DFT results

r²SCAN run on CsCl-type RuAl, point defect Al_Ru (remark: not checked against measurements) finished: diagonal component of the isotropic elastic dipole tensor, P11 = P22 = P33 (positive for lattice expansion) = 4.3 eV
r2SCAN + T-matrix and Boltzmann transport run on wurtzite GaN, point defect Zn_Ga, charge -1, no free-carrier scattering, 1e20 defects/cm³ (remark: this method missed its lab check on dopants that give free carriers; the defect's scattering is probably a little low) finished: average phonon-defect scattering rate at 1 THz due to force-constant changes only = 0.012 ns⁻¹, average phonon-defect scattering rate at 1.5 THz due to force-constant changes only = 0.063 ns⁻¹, average phonon-defect scattering rate at 2 THz due to force-constant changes only = 0.21 ns⁻¹, average phonon-defect scattering rate at 3 THz due to force-constant changes only = 1.5 ns⁻¹, average phonon-defect scattering rate at 4 THz due to force-constant changes only = 17 ns⁻¹, average phonon-defect scattering rate at 6 THz due to force-constant changes only = 28 ns⁻¹
r2SCAN+rVV10 run on a-SiO2 (4.1 OH/nm²), reaction O-H* + SiH3(NiPr2) → O-SiH2(NiPr2)* + H2 (SiH3(NiPr2) = (diisopropylamino)silane), 1.45 nm² cell (remark: one patch of a glass that a learned potential made; the slab has a lower form) finished: partial charge of the reacting O atom at the transition state from Bader analysis = -1.55 e, partial charge of the reacting Si atom at the transition state from Bader analysis = 2.90 e
optB88-vdW//rev-vdW-DF2 run on *CH2CNHC → *CH2CNC + *H over Ru(0001) (remark: not checked against measurements) finished: reaction energy for separately adsorbed reactants and products = 0.05 eV
LAK + Landauer transport run on sigma-9 symmetric tilt boundary in face-centred cubic copper ((221) plane, [1-10] rotation axis) (remark: the same calculation in r2SCAN missed its lab check) finished: area-normalized resistance = 0.253 fΩ m², average probability of electron reflection = 22.4 %, ballistic Landauer conductance per unit area = 0.8836 ×10¹⁵ S/m²
PBE0-D3(BJ)//ωB97X-D3(BJ) run on gas-phase dissociative electron attachment e⁻ + GeMeI2 → GeMeI⁻ + I (remark: not checked against measurements) finished: 0 K thermochemical threshold energy = 0.32 eV
r2SCAN ΔSCF run on zinc blende GaAs, H_i-V_As complex, charge +2, atom: Ga with 3 As at 2.39 to 2.40 Å, 2.9 Å from the defect (remark: such values missed their lab check, which had only other elements; one k-point can split like atoms by about 0.3 eV) finished: Ga 2p core-electron binding energy shift (ΔCEBE) relative to the pristine lattice = 0.99 eV, Ga 2p BE shift due to initial-state effects, relative to the perfect lattice = 1.02 eV, final-state contribution to the Ga 2p core-level shift relative to the perfect crystal = -0.03 eV
r2SCAN + transition-state theory run on oxygen vacancy in amorphous In–Ga–Zn–O (In:Ga:Zn = 1:3:6), 154-atom sample no. 7 (remark: a learned potential made the glass; not checked against measurements) finished: activation energy for defect diffusion (charge +2, 100–400 °C) = 1.87 eV, base-10 logarithm of the diffusivity prefactor D0 in cm²/s in the +2 charge state, 100–400 °C = -2.2